DFT results

HSE06 ΔSCF on r²SCAN+rVV10 geometries gives an O atom (in C7H9O2Si; bonded to C and Si) of the adsorbed product of the step O-SiPh(OMe)2* + H2O → O-SiPh(OH)(OMe)* + MeOH (earlier: SiPh(OMe)3 binds at O-H and loses OMe as MeOH) on SiO2 (amorphous, 4.1 surface OH per nm²) (adsorbed at a surface density of 0.69 × 10¹⁴ per cm²) (remark: its lab check passed, but had no case like this; one small patch, and a learned potential made the glass; the surface is metastable, as it has a lower form; the product may have lower forms) an O 1s binding energy (referenced to the vacuum level of the adsorbate-free surface, calibrated to one measured line) of 538.22 eV and a XPS chemical shift of O 1s from the substrate component of 0.05 eV.

r²SCAN ΔSCF on r²SCAN+rVV10 geometries gives an O atom (in C2H7HfO3; bonded to C and Hf, and to Hf of the surface; one of 2 alike) of the adsorbed product of the step O-Hf(OMe)3* + H2O → O-Hf(OH)(OMe)2* + MeOH (earlier: Hf(OMe)4 monomer binds at O-H and loses OMe as MeOH) on OH-terminated m-HfO2(-111) (terminal OH: 2.3 nm⁻², bridging OH: 2.3 nm⁻²) (adsorbed at a surface density of 0.76 × 10¹⁴ per cm²) (remark: its lab check passed, but had no case like this; the product may have lower forms) an O 1s binding energy (referenced to the vacuum level of the adsorbate-free surface, calibrated to one measured line) of 536.94 eV, a XPS chemical shift of O 1s from the substrate component of 1.73 eV, an O 1s initial-state shift vs. the substrate line of 0.91 eV and a screening component of the substrate-referenced oxygen 1s binding-energy shift of 0.82 eV.